DFT results

1. ZrNbCrN3 [Imm2], -1.5% biaxial strain in the (001) plane: PBEsol cell parameter a 3.028 Å, b-axis lattice constant 4.331 Å, cell parameter along the c axis 9.302 Å, ρ 7.573 g/cm^3, average nearest-neighbor distance ⟨dNN⟩ 2.110 Å, shortest Nb–neighbor distance in the first coordination shell 2.125 Å
2. MoCu5 [R-3c, no. 167], +1.5% (0001) biaxial strain: LDA cell parameter a 4.479 Å, cell parameter along the c axis 24.90 Å, ρ 9.529 g/cm^3, average nearest-neighbor distance ⟨dNN⟩ 2.528 Å, shortest Cu–neighbor distance in the first coordination shell 2.510 Å, maximum distance from Cu to its first-shell neighbors 2.624 Å
3. Tm2Co7In16 [Cmmm, no. 65]: PBE cell parameter a 11.99 Å, b-axis lattice constant 19.69 Å, cell parameter along the c axis 4.286 Å
4. InGaNAs [P3m1], +2% biaxial strain in the (0001) plane: PBEsol cell parameter a 3.831 Å, cell parameter along the c axis 18.26 Å, ρ 5.868 g/cm^3, average nearest-neighbor distance ⟨dNN⟩ 2.208 Å, shortest Ga–neighbor distance in the first coordination shell 1.912 Å, maximum distance from Ga to its first-shell neighbors 2.450 Å
5. BaMg14Ga [Amm2], -0.5% biaxial strain in the (010) plane: LDA cell parameter a 10.12 Å, b-axis lattice constant 6.324 Å, cell parameter along the c axis 11.53 Å, ρ 2.464 g/cm^3, average nearest-neighbor distance ⟨dNN⟩ 3.017 Å, shortest Mg–neighbor distance in the first coordination shell 2.823 Å
6. GeSb2S4 [I-4m2, no. 119], P = 1 GPa: PBE cell parameter a 5.471 Å, cell parameter along the c axis 10.82 Å, ρ 4.556 g/cm^3, average nearest-neighbor distance ⟨dNN⟩ 2.706 Å, shortest S–neighbor distance in the first coordination shell 2.686 Å, maximum distance from S to its first-shell neighbors 2.735 Å
7. ordered Cd0.2Mg0.8O [I-4m2, no. 119], -2.4% (001) biaxial strain: PBEsol cell parameter a 3.219 Å, cell parameter along the c axis 24.20 Å, ρ 3.836 g/cm^3, average nearest-neighbor distance ⟨dNN⟩ 1.992 Å, shortest Cd–neighbor distance in the first coordination shell 2.182 Å, maximum distance from Cd to its first-shell neighbors 2.182 Å
8. TaVSi4 [P2, no. 3], +1% (100) biaxial strain: LDA cell parameter a 4.607 Å, b-axis lattice constant 12.93 Å, cell parameter along the c axis 4.675 Å, ρ 7.109 g/cm^3, average nearest-neighbor distance ⟨dNN⟩ 2.505 Å, shortest Si–neighbor distance in the first coordination shell 2.458 Å
9. ScGaAl2O6 [R3, no. 146]: PBEsol cell parameter a 4.979 Å, cell parameter along the c axis 13.24 Å, ρ 4.637 g/cm^3, average nearest-neighbor distance ⟨dNN⟩ 1.899 Å, shortest Ga–neighbor distance in the first coordination shell 1.948 Å, maximum distance from Ga to its first-shell neighbors 2.078 Å
10. FeZnS3O8 [C2, no. 5]: PBE+U cell parameter a 13.77 Å, b-axis lattice constant 5.206 Å, cell parameter along the c axis 11.78 Å, ∠(a, c) of the conventional cell 104.3 deg
11. GdMn4Al8 [I4/mmm, no. 139]: PBE+U cell parameter a 8.861 Å, cell parameter along the c axis 5.047 Å; vs observed: a = 8.887, c = 5.119 Å (CeMn4Al8 type)
12. ScNbSe4 [P-6m2, no. 187]: PBE+D3(BJ) cell parameter a 3.456 Å, cell parameter along the c axis 12.82 Å, ρ 5.681 g/cm^3, average nearest-neighbor distance ⟨dNN⟩ 2.644 Å, shortest Sc–neighbor distance in the first coordination shell 2.686 Å, maximum distance from Sc to its first-shell neighbors 2.686 Å